DFT results

NaSr3NbO6 (space group R-3c, rhombohedral), p-type transport by HSE06 with spin–orbit coupling -> thermopower at 900 K for a doping level of 1e+18 cm⁻³ 853 μV/K, thermopower at 900 K for a doping level of 1e+19 cm⁻³ 655 μV/K, thermopower at 900 K for a doping level of 1e+20 cm⁻³ 457 μV/K, thermopower at 900 K for a doping level of 1e+21 cm⁻³ 260 μV/K
ZnO (space group F-43m, cubic), p-type transport by r²SCAN with spin–orbit coupling (remark: The undoped crystal's own electrons and holes change the coefficient by 10 μV/K or more up to 10¹⁸ per cm³ at 900 K, and the second set's often at heavier doping and lower temperature too. Those values hang on the gap, and on giving electrons and holes the same relaxation time. r2SCAN usually makes a gap too narrow. HSE06 gives these bands a gap of 2.39 eV) -> thermopower at 900 K for a doping level of 1e+18 cm⁻³ 740 μV/K, thermopower at 900 K for a doping level of 1e+19 cm⁻³ 616 μV/K, thermopower at 900 K for a doping level of 1e+20 cm⁻³ 419 μV/K, thermopower at 900 K for a doping level of 1e+21 cm⁻³ 228 μV/K
Sr2SnO4 (space group P42/ncm, tetragonal), p-type transport by r²SCAN with spin–orbit coupling (remark: The holes are so heavy that they may hop rather than move in bands, which the calculation assumes) -> thermopower at 900 K for a doping level of 1e+18 cm⁻³ 864 μV/K, thermopower at 900 K for a doping level of 1e+19 cm⁻³ 666 μV/K, thermopower at 900 K for a doping level of 1e+20 cm⁻³ 468 μV/K, thermopower at 900 K for a doping level of 1e+21 cm⁻³ 272 μV/K
BaZr(BO3)2 (space group R-3c), electrons by HSE06 with spin–orbit coupling -> thermopower at 900 K for a doping level of 1e+18 cm⁻³ -700 μV/K, thermopower at 900 K for a doping level of 1e+19 cm⁻³ -502 μV/K, thermopower at 900 K for a doping level of 1e+20 cm⁻³ -307 μV/K, thermopower at 900 K for a doping level of 1e+21 cm⁻³ -135 μV/K